First-principles data

Q: What does GGA-PBEsol give for the band of the O-H stretch of hydrogen-bonded OH bonded to Si (the 2nd highest in wavenumber of 3 such; one mode per cell) at the reacting site after the step O-H* + SiMe3(OMe) → O-SiMe2(OMe)* + CH4 on a-SiO2 (4.1 OH/nm²) (cell area 1.5 nm²) (remark: one small patch, and a learned potential made the glass; the product may have lower forms)?
A: The mean length of the bonds involved in the stretch is 1.007 angstrom.

Q: What does r2SCAN+rVV10 give for the band of the Si-H stretch of SiH bonded to three Si (one mode per cell) at the reacting site after the step Ge2H6(g) → Ge2H5* + H* (at neighbouring atoms of two dimers in one row (bare Si and bare Ge)) on clean Si(001)-2×1 (2.4 nm² cell) (remark: the product may have lower forms)?
A: The mean length of the bonds involved in the stretch is 1.495 angstrom and the k_∥ (Cartesian, interatomic, along the bond) is 15.8 eV/Å².

Q: What does GGA-PBEsol give for the band of the O-H stretch of hydrogen-bonded OH bonded to two Hf (one mode per cell) at the reacting site before the step O-HfCl3* + H2O → O-HfCl2(OH)* + HCl (earlier: HfCl4 binds at O-H and loses Cl as HCl) on amorphous HfO2 with 6.7 OH per nm² (1.2 nm² cell) (remark: one small patch, and a learned potential made the glass)?
A: The mean length of the bonds involved in the stretch is 1.057 angstrom.